Computed values

| Formula | System | Theory | Remark | Out-of-plane polarization in the film's middle as a share of the bulk's [%] |
|---|---|---|---|---|
| short-circuited Au/o-HfO2/Au heterostructure (polar Pca2_1 phase, all layers (111)-oriented) | 6 cation layers thick, fcc Au strained to match the film, abrupt interfaces, single domain, polarization referenced to cubic fluorite | r2SCAN+rVV10 | not checked against measurements; the electrode is strained by up to 7.7%; an electrode reconstructed | 84 |
| MFM capacitor at V = 0 (film: Pca21 Hf0.5Zr0.5O2 (001), both electrodes: TaN (111) with Ta termination) | single-domain ordered alloy with 8 cation layers, abrupt contacts to rock-salt TaN strained to the film's lattice, zero of polarization at cubic fluorite, polarized toward the top contact, where 1/2 H is added per outermost cation | r2SCAN+rVV10 | not checked against measurements; an electrode reconstructed | 97 |